Calculated properties

rhombohedral SnFeCo2O6 (#146) by r²SCAN+U => mean Bader basin volume (Co) 8.2 Å³, mean Bader basin volume (Fe) 7.7 Å³, mean Bader basin volume (Sn) 10.2 Å³, mean Bader basin volume (O) 11.5 Å³